First-principles data

reaction Ru(C6H6)(chd)* → Ru(cyclo[CCHCHCHCHCH])(chd)* + H* on Ru(0001) precovered with 3.8 CO per nm², 1.59 nm² cell, chd: 1,3-cyclohexadiene by rev-vdW-DF2 → transition-state C–H bond length for the bond being broken 1.57 Å, ν_imag of the transition state (magnitude, slab frozen) 806 cm^-1, net atomic Bader charges summed over the adsorbate in the transition state 0.00 e, ZPE correction to the forward barrier -0.14 eV